Calculated properties

Q: What does SevenNet-l3i5 (machine-learned potential) give for monoclinic bismuth antimonide (Bi$_3$Sb$_5$) (Cm) (Cm ordered phase, 58% dissimilar pairs)?
A: The min. optical phonon freq. at Γ (imag. as negative) is 31.98 cm-1.

Q: What does SevenNet-l3i5 (machine-learned potential) give for orthorhombic lutetium tantalum oxide (LuTaO$_4$) (Pmn2$_1$)?
A: The min. optical phonon freq. at Γ (imag. as negative) is 20.06 cm-1.

Q: What does rev-vdW-DF2 give for InBN2 (Amm2)?
A: The min. optical phonon freq. at Γ (imag. as negative) is -80.83 cm-1.

Q: What does PET-OMAD-S (machine-learned potential) give for cubic calcium fluoride (CaF$_2$) (Fm-3m)?
A: The min. optical phonon freq. at Γ (imag. as negative) is 250.2 cm-1.

Q: What does PET-OMAD-S+D3(BJ) (machine-learned potential) give for orthorhombic Al$_4$P$_3$As (Amm2)?
A: The min. optical phonon freq. at Γ (imag. as negative) is 71.69 cm-1.

Task: estimate the SevenNet-0 (machine-learned potential) result for tetragonal strontium gold manganese arsenide (SrAuMnAs$_2$) (I-4m2).
Answer: min. optical phonon freq. at Γ (imag. as negative) -40.21 cm-1

Task: estimate the DFT (r2SCAN) result for Y3InC (Pm-3m).
Answer: min. optical phonon freq. at Γ (imag. as negative) 99.97 cm-1

Q: What does rev-vdW-DF2 give for BeCl2 (Ibam) (on the lattice of BeBr2)?
A: The min. optical phonon freq. at Γ (imag. as negative) is 44.00 cm-1.

Task: estimate the PET-OMat-S (machine-learned potential) result for trigonal GaBP$_2$ (P3m1) (+0.8% isotropic strain within the (0001) plane).
Answer: min. optical phonon freq. at Γ (imag. as negative) 120.6 cm-1

Q: What does PET-MAD-S 1.6+D3(BJ) (machine-learned potential) give for rhombohedral Sb$_2$Te$_3$ (R-3m) (-1% isotropic strain within the (0001) plane)?
A: The min. optical phonon freq. at Γ (imag. as negative) is 54.42 cm-1.

Task: estimate the Tersoff (force field) result for trigonal SiGe (P3m1) (+0.8% isotropic strain within the (0001) plane).
Answer: min. optical phonon freq. at Γ (imag. as negative) 77.82 cm-1

Q: What does DFT-PBE give for cubic ruthenium silicide (RuSi) (P2$_1$3) (with the lattice vectors of FeSi)?
A: The min. optical phonon freq. at Γ (imag. as negative) is 197.6 cm-1.

Q: What does DFT-PBE give for monoclinic TiC$_3$O$_8$ (C2/m)?
A: The min. optical phonon freq. at Γ (imag. as negative) is -860.3 cm-1.

Q: What does DFT-PBEsol give for rutile-type MnF$_2$ (+2.4% isotropic strain within the (001) plane) (remark: not the ground state; doubtful)?
A: The min. optical phonon freq. at Γ (imag. as negative) is 71.06 cm-1.

Task: estimate the DFT (r2SCAN) result for zinc-blende HgSe (F-43m) (+2.4% biaxial strain in the (001) plane, other dimensions held).
Answer: min. optical phonon freq. at Γ (imag. as negative) 98.96 cm-1

Task: estimate the DFT-PBEsol result for trigonal Cd$_2$Zn$_2$S$_3$Se (P3m1).
Answer: min. optical phonon freq. at Γ (imag. as negative) 20.70 cm-1